PBEsol on HSE06 geometries predicts that Mo on Ga's site in wurtzite GaN [P63mc] (charge +1, spin 1, about C3v symmetry, nucleus: Mo with 4 N at 1.97 to 2.02 Å, part of the defect and with the most spin) (remark: not checked against measurements) has a quadrupole coupling constant e²qQ/h of ⁹⁵Mo of -0.54 MHz. PBEsol on HSE06 geometries predicts that molybdenum incorporated on the zirconium sublattice (MoZr) in m-zirconium dioxide (charge -1, spin 3/2, about C1 symmetry, nucleus: Mo with 6 O at 2.03 to 2.25 Å, part of the defect and with the most spin) (remark: not checked against measurements) has a quadrupole coupling constant e²qQ/h of ⁹⁵Mo of -1.07 MHz.